Task: estimate the DFT (LDA) result for a sheet of CuSnO2 (P4mm) (3 layers) (remark: doubtful).
Answer: work function 5.54 eV

In experiments on Co (fcc, Fm-3m), the work function is 5 eV.
Q: What does DFT-PBEsol give for the (111) facet of Co (Fm-3m) (10.0-Å-thick slab)?
A: The work function is 5.19 eV.

Q: What does DFT-PBEsol give for the (010) facet of MgCdZn2O4 (Amm2) (11.8-Å-thick slab)?
A: The work function is 5.48 eV.

Q: What does DFT-PBEsol give for the (001) facet of B20 CoGe (6.9-Å-thick slab)?
A: The work function is 4.59 eV.

Q: What does DFT-PBE give for a neutral tellurium monovacancy (V_Te) (next to 1 S) in a sheet of Hf2Te3S3 (supercell of 32 atoms) (remark: doubtful)?
A: The work function is 5.02 eV.

Task: estimate the DFT (LDA) result for the (100) facet of Co2NiSi6 (Immm) (3.8-Å-thick slab).
Answer: work function 4.89 eV

Q: What does DFT (LDA) give for the (100) facet of Sn2SeTe (C2/m) (21.3-Å-thick slab)?
A: The work function is 4.20 eV.

Task: estimate the rev-vdW-DF2 result for a 2D sheet of WMoTe4 (Pmn21) (1L nanosheet).
Answer: work function 4.65 eV

When WSi2 (I4/mmm) is measured, the work function is 4.7 eV (300 K).
Q: What does WC give for the (100) facet of alpha-WSi2 (8.1-Å-thick slab)?
A: The work function is 5.03 eV.

Task: estimate the DFT (LDA) result for the (010) facet of HfZrIn2 (P21/m) (4.1-Å-thick slab).
Answer: work function 4.33 eV

Task: estimate the DFT-PBEsol result for the (100) facet of ZrGa2-type TiAl2 (5.9-Å-thick slab).
Answer: work function 4.25 eV

Task: estimate the DFT-PBE result for the (101) facet of CaCo2Ge2 (I4/mmm) (3.7-Å-thick slab).
Answer: work function 4.67 eV

Task: estimate the DFT-PBEsol result for the (010) facet of CoCuSi2 (Pmc21) (16.9-Å-thick slab).
Answer: work function 4.10 eV

Q: What does DFT-PBE give for the (100) facet of Sr2CuO3 (Immm) (5.3-Å-thick slab)?
A: The work function is 3.40 eV.

Q: What does DFT-PBE give for the (110) facet of CuZnSn (Fmmm) (9.1-Å-thick slab)?
A: The work function is 4.26 eV.

Task: estimate the DFT (LDA) result for a sheet of NbWTe4 (Pmn21) (4 layers).
Answer: work function 5.04 eV

Q: What does DFT-r2SCAN give for the (11-20) facet of MnFeNi (P3m1) (3.6-Å-thick slab) (remark: doubtful)?
A: The work function is 4.47 eV.

Task: estimate the DFT (LDA) result for a (001) film of FeCo3 (about 8 Å thick ({111} on the underlying cubic axes)).
Answer: work function 5.42 eV

Task: estimate the r²SCAN+rVV10 result for a slab cut parallel to the (001) plane of Cu (about 14 Å thick, with ruthenium in place of the outermost copper).
Answer: work function 5.39 eV

Task: estimate the DFT-PBE result for a (010) film of HfSnO4 (about 10 Å thick ({110} on the underlying tetragonal axes), with Se for the outermost O).
Answer: work function 4.32 eV

Q: What does DFT-PBEsol give for the (001) surface of NiAl2 (Immm) (12.0 Å film)?
A: The work function is 4.17 eV.

Q: What does DFT-PBEsol give for the (100) facet of ZrCuSi2 (P4/nmm) (3.7-Å-thick slab)?
A: The work function is 4.69 eV.

Experimentally, SiC (4H, P63mc) has a work function of 4.5 eV.
Task: estimate the DFT-PBEsol result for the (100) facet of SiC (C2/m) (5.0-Å-thick slab) (remark: doubtful).
Answer: work function 4.51 eV

Q: What does DFT-r2SCAN give for the (001) facet of AlCu (C2/m) (13.0-Å-thick slab)?
A: The work function is 4.50 eV.

Task: estimate the revPBE result for the (101) facet of LaCo2Ge2 (I4/mmm) (3.8-Å-thick slab).
Answer: work function 3.96 eV

Q: What does DFT-PBE give for the (11-20) facet of NiCu (P-6m2) (7.4-Å-thick slab)?
A: The work function is 4.48 eV.

Q: What does DFT-r2SCAN give for the (001) facet of rock-salt AlAs (Fm-3m) (5.2-Å-thick slab)?
A: The work function is 5.14 eV.

Experimentally, NiSi2 (Fm-3m) has a work function of 5.03 eV.
Task: estimate the DFT-PBEsol result for the (111) facet of NiSi2 (Fm-3m) (6.2-Å-thick slab).
Answer: work function 4.54 eV

Q: What does DFT-PBE give for the (110) facet of CoPt2Ni (Pmmm) (4.4-Å-thick slab)?
A: The work function is 5.28 eV.

Q: What does WC give for the (101) facet of BaNi2P2 (I4/mmm) (11.3-Å-thick slab)?
A: The work function is 3.92 eV.

Task: estimate the DFT-PBEsol result for the (010) facet of In2AuSb3 (Imm2) (14.0-Å-thick slab).
Answer: work function 4.66 eV

Q: What does DFT-PBE give for the (111) facet of antifluorite Ir2P (16.1-Å-thick slab)?
A: The work function is 5.00 eV.